Q: What does DFT-r2SCAN give for SnNi₆La₁₂ (space group No. 204)?
A: The net moment is 0.00 μB/atom.

Task: estimate the r2SCAN+rVV10 result for GaInSbSe (space group No. 164).
Answer: shear modulus 20 GPa and Young's modulus 51 GPa